Calculated properties

r2SCAN predicts that La3Zn2In (Cmmm) has a zinc electric field gradient (V$_{zz}$) of -0.40 ×10²¹ V/m², a Zn quadrupolar asymmetry parameter η$_{Q}$ of 0.67, a Zn quadrupolar coupling constant C$_{Q}$ (absolute value) of 1.19 MHz, a Zn NQR frequency ν$_{NQR}$ (highest line) of 0.333 MHz, an indium electric field gradient (V$_{zz}$) of -3.81 ×10²¹ V/m² and an In quadrupolar asymmetry parameter η$_{Q}$ of 0.82.
r2SCAN predicts that Sc$_{2}$Cu$_{2}$Ga$_{3}$ (Cmcm, orthorhombic) has a copper electric field gradient (V$_{zz}$) of -2.65 ×10²¹ V/m², a Cu quadrupolar asymmetry parameter η$_{Q}$ of 0.15, a Cu quadrupolar coupling constant C$_{Q}$ (absolute value) of 14.1 MHz and a Cu NQR frequency ν$_{NQR}$ (highest line) of 7.07 MHz.
r2SCAN gives Ca$_{2}$Cu$_{3}$AgAs$_{4}$ (P-4m2, tetragonal) a calcium electric field gradient (V$_{zz}$) of 0.96 ×10²¹ V/m², a Ca quadrupolar asymmetry parameter η$_{Q}$ of 0.04, a Ca quadrupolar coupling constant C$_{Q}$ (absolute value) of 0.950 MHz, a Ca NQR frequency ν$_{NQR}$ (highest line) of 0.204 MHz, a silver electric field gradient (V$_{zz}$) of -0.97 ×10²¹ V/m² and an Ag quadrupolar asymmetry parameter η$_{Q}$ of 0.00.
r2SCAN+rVV10 predicts that Ba2CuPaS5 (Cmc21) has a copper electric field gradient (V$_{zz}$) of -4.19 ×10²¹ V/m², a Cu quadrupolar asymmetry parameter η$_{Q}$ of 0.87, a Cu quadrupolar coupling constant C$_{Q}$ (absolute value) of 22.3 MHz and a Cu NQR frequency ν$_{NQR}$ (highest line) of 12.5 MHz.